DFT results

1. amorphous La2Hf2O7, reaction La-O + HF → La-F + H-O of one molecule with one La-O bond, at one 2.4 Å bond picked as typical, with the attacked La bonded to 7 O, and the leaving O to 1 Hf and 2 La at angles of 100° and 106° to the bond, in the product: r²SCAN+rVV10 (remark: a learned potential made the glass; other bonds change too; the molecule falls apart with no barrier; the attacked bond doesn't fully break) Bader charge of the attacked La 2.17 e, Bader charge of the leaving O -1.36 e, Bader charge of the molecule's F -0.80 e, Bader charge of the transferred H 0.63 e